r2SCAN meta-GGA gives hexagonal CePdAs (P6$_{3}$/mmc) a formation energy of -1.3 eV per atom.
r2SCAN meta-GGA predicts that triclinic Ag$_{16}$Hg$_{8}$Ge$_{7}$RuO$_{32}$ (P1) has a formation energy of -0.7 eV per atom.
r²SCAN+rVV10 predicts that cubic NiInSb (F$\bar{4}$3m) has a formation energy of -0.2 eV per atom.
DFT (PBEsol) gives tetragonal NbW$_{4}$Si$_{10}$ (I4/mmm) a formation energy of -0.5 eV per atom.
r2SCAN meta-GGA predicts that triclinic Zn$_{4}$Sn$_{3}$RuP$_{16}$O$_{48}$ (P1) has a formation energy of -2.1 eV per atom.
r2SCAN meta-GGA gives Bi$_{2}$Ru$_{2}$O$_{7}$ pyrochlore a formation energy of -1.2 eV per atom.
r2SCAN meta-GGA predicts that trigonal Sc$_{16}$IrC$_{8}$ (P$\bar{3}$m1) has a formation energy of -0.6 eV per atom.
DFT (PBEsol) predicts that W15Mo16Fe (F-43m) has a formation energy of 0.0 eV per atom.
r²SCAN+rVV10 gives monoclinic TaNi$_{2}$Te$_{3}$ (P2$_{1}$/m) a formation energy of -0.4 eV per atom.
DFT (PBEsol) gives Hf2AsTe2 (R-3m) a formation energy of -0.9 eV per atom.
r2SCAN meta-GGA predicts that Ce3Cu4Ge4 (Immm) has a formation energy of -0.6 eV per atom.
r2SCAN meta-GGA gives Sc3AlO6 (Ia-3) a formation energy of -3.7 eV per atom.
r²SCAN+rVV10 predicts that tetragonal Gd$_{4}$PbSb$_{2}$ (I$\bar{4}$2d) has a formation energy of -1.1 eV per atom.
r2SCAN meta-GGA predicts that orthorhombic LiZr$_{31}$Ga$_{16}$ (Fmm2) has a formation energy of -0.5 eV per atom.
r2SCAN meta-GGA predicts that tetragonal MnPd$_{3}$ (P4/mmm) has a formation energy of -0.3 eV per atom.
r²SCAN+rVV10 gives triclinic Hg$_{8}$Cd$_{7}$MoTe$_{8}$S$_{8}$ (P1) a formation energy of -0.3 eV per atom.
r²SCAN+rVV10 gives CsCu2TaSe4 (Ama2) a formation energy of -0.9 eV per atom.
r2SCAN meta-GGA gives cubic Ca$_{3}$Pd$_{6}$Ga$_{2}$ (Im$\bar{3}$m) a formation energy of -0.8 eV per atom.
r2SCAN meta-GGA gives Hg3ZnS4 (P-43m) a formation energy of -0.4 eV per atom.
HSEsol gives tetragonal ordered InSb$_{0.75}$As$_{0.25}$ (I$\bar{4}$2m) a formation energy of -0.2 eV per atom.
r²SCAN+rVV10 predicts that AgBi4Te7 (P-3m1) has a formation energy of -0.2 eV per atom.
r2SCAN meta-GGA gives orthorhombic LiSiON (Pca2$_{1}$) a formation energy of -2.0 eV per atom.
r²SCAN+rVV10 predicts that Sc4GeTe4 (C2/m) has a formation energy of -1.3 eV per atom.
r2SCAN meta-GGA gives rock salt PaP a formation energy of -1.5 eV per atom.